When wurtzite Al0.67Sc0.33N with Ga on 33.3% of the cation sites (stress-free, one quasi-random Sc16Al16Ga16N48 cell) is calculated with PBEsol, the static dielectric constant perpendicular to c at fixed strain is 10.61 and the static dielectric constant along c at fixed strain is 13.71.
When La-substituted wurtzite GaN (33.3% cation-site substitution) (fully relaxed, single Ga32La16N48 SQS) is calculated with LDA (remark: not checked against measurements), the static dielectric constant perpendicular to c at fixed strain is 18.70 and the static dielectric constant along c at fixed strain is 20.68.
When wurtzite AlN co-doped with Zn (8.33% of cation sites) and Hf (8.33% of cation sites) ((0001) thin film under +3% biaxial strain, one quasirandom Al40Zn4Hf4N48 supercell) is calculated with r2SCAN (remark: not checked against measurements), the static dielectric constant perpendicular to c at fixed strain is 9.20 and the static dielectric constant along c at fixed strain is 12.35.
When wurtzite GaN with In on 41.7% of the cation sites (stress-free, one quasi-random Ga28In20N48 cell) is calculated with r2SCAN+rVV10 (remark: not checked against measurements), the static dielectric constant perpendicular to c at fixed strain is 11.03 and the static dielectric constant along c at fixed strain is 12.18.
When wurtzite Al0.75Sc0.25N:Zn (12.5% of cation sites) with compensating N vacancies (4.17% of N sites) (fully relaxed, single Al30Sc12Zn6N46 SQS) is calculated with PBEsol, the static dielectric constant perpendicular to c at fixed strain is 10.20 and the static dielectric constant along c at fixed strain is 14.88.
When Sc-substituted wurtzite GaN (8.33% cation-site substitution) ((0001) thin film under -2% biaxial strain, one quasirandom Ga44Sc4N48 supercell) is calculated with LDA (remark: not checked against measurements), the static dielectric constant perpendicular to c at fixed strain is 9.62 and the static dielectric constant along c at fixed strain is 10.87.
We ran LDA on wurtzite AlN co-doped with Ca (25% of cation sites) and Ti (25% of cation sites) (fully relaxed, single Al24Ca12Ti12N48 SQS) and found that its static dielectric constant perpendicular to c at fixed strain is 11.49 and its static dielectric constant along c at fixed strain is 14.26.
When wurtzite AlN co-doped with Mg (8.33% of cation sites) and Si (8.33% of cation sites) ((0001) thin film under -2% biaxial strain, one quasirandom Al40Mg4Si4N48 supercell) is calculated with r2SCAN (remark: not checked against measurements), the static dielectric constant perpendicular to c at fixed strain is 7.64 and the static dielectric constant along c at fixed strain is 9.02.
When B-substituted wurtzite AlN (2.08% cation-site substitution) (fully relaxed, single Al47BN48 SQS) is calculated with r2SCAN+rVV10, the static dielectric constant perpendicular to c at fixed strain is 7.87 and the static dielectric constant along c at fixed strain is 9.23.
We ran LDA on wurtzite GaN co-doped with Zn (8.33% of cation sites) and Ti (8.33% of cation sites) ((0001) thin film under +2% biaxial strain, one quasirandom Ga40Zn4Ti4N48 supercell) (remark: not checked against measurements) and found that its static dielectric constant perpendicular to c at fixed strain is 11.36 and its static dielectric constant along c at fixed strain is 13.22.
When w-Zn0.67Mg0.33O with 2.08% S on the anion sublattice (fully relaxed, single Zn32Mg16O47S SQS) is calculated with HSE06 (remark: not checked against measurements), the static dielectric constant perpendicular to c at fixed strain is 7.14 and the static dielectric constant along c at fixed strain is 8.18.
We ran r2SCAN on wurtzite AlN co-doped with Mg (25% of cation sites) and Zr (25% of cation sites) (fully relaxed, single Al24Mg12Zr12N48 SQS) and found that its static dielectric constant perpendicular to c at fixed strain is 10.10 and its static dielectric constant along c at fixed strain is 15.76.
When wurtzite AlN with Y on 8.33% of the cation sites ((0001) film at -2% biaxial strain, one quasi-random Al44Y4N48 cell) is calculated with PBEsol (remark: not checked against measurements), the static dielectric constant perpendicular to c at fixed strain is 8.74 and the static dielectric constant along c at fixed strain is 10.42.
We ran PBEsol on wurtzite AlN co-doped with Be (16.7% of cation sites) and Zr (16.7% of cation sites) (fully relaxed, single Al32Be8Zr8N48 SQS) and found that its static dielectric constant perpendicular to c at fixed strain is 11.22 and its static dielectric constant along c at fixed strain is 17.57.
We ran r2SCAN on wz-AlN with Si and compensating vacancies on 12.5% and 4.17% of the cation lattice sites, respectively (fully relaxed, single Al40Si6N48 SQS) and found that its static dielectric constant perpendicular to c at fixed strain is 7.96 and its static dielectric constant along c at fixed strain is 9.48.
We ran r2SCAN+rVV10 on wurtzite GaN co-doped with Ca (8.33% of cation sites) and Si (8.33% of cation sites) ((0001) thin film under -2% biaxial strain, one quasirandom Ga40Ca4Si4N48 supercell) (remark: not checked against measurements) and found that its static dielectric constant perpendicular to c at fixed strain is 9.55 and its static dielectric constant along c at fixed strain is 10.88.
We ran LDA on wurtzite GaN co-doped with Sr (25% of cation sites) and Hf (25% of cation sites) (fully relaxed, single Ga24Sr12Hf12N48 SQS) (remark: not checked against measurements) and found that its static dielectric constant perpendicular to c at fixed strain is 12.93 and its static dielectric constant along c at fixed strain is 16.18.
When wz-Al0.75Sc0.25N with Ge and compensating vacancies on 6.25% and 2.08% of the cation lattice sites, respectively (fully relaxed, single Al32Sc12Ge3N48 SQS) is calculated with r2SCAN+rVV10, the static dielectric constant perpendicular to c at fixed strain is 9.32 and the static dielectric constant along c at fixed strain is 12.23.
We ran r2SCAN on Lu-substituted wurtzite GaN (41.7% cation-site substitution) (fully relaxed, single Ga28Lu20N48 SQS) (remark: not checked against measurements) and found that its static dielectric constant perpendicular to c at fixed strain is 10.69 and its static dielectric constant along c at fixed strain is 13.12.
When wurtzite GaN with As on 2.08% of the anion sites (stress-free, Ga48N47As cell) is calculated with HSE06 (remark: not checked against measurements), the static dielectric constant perpendicular to c at fixed strain is 9.47 and the static dielectric constant along c at fixed strain is 10.55.
When wurtzite AlN with Mg on 12.5% of the cation sites and Zr on 12.5% of the cation sites (stress-free, one quasi-random Al36Mg6Zr6N48 cell) is calculated with HSE06, the static dielectric constant perpendicular to c at fixed strain is 8.90 and the static dielectric constant along c at fixed strain is 12.81.
When In-substituted wurtzite Al0.75Sc0.25N (16.7% cation-site substitution) (fully relaxed, single Al28Sc12In8N48 SQS) is calculated with r2SCAN, the static dielectric constant perpendicular to c at fixed strain is 9.64 and the static dielectric constant along c at fixed strain is 12.19.
When wurtzite GaN co-doped with Be (8.33% of cation sites) and Zr (8.33% of cation sites) (fully relaxed, single Ga40Be4Zr4N48 SQS) is calculated with HSE06 (remark: not checked against measurements), the static dielectric constant perpendicular to c at fixed strain is 10.19 and the static dielectric constant along c at fixed strain is 12.30.
When wurtzite ZnO with Cd on 25% of the cation sites ((0001) film at -1% biaxial strain, one quasi-random Zn36Cd12O48 cell) is calculated with r2SCAN+rVV10 (remark: not checked against measurements), the static dielectric constant perpendicular to c at fixed strain is 9.59 and the static dielectric constant along c at fixed strain is 10.36.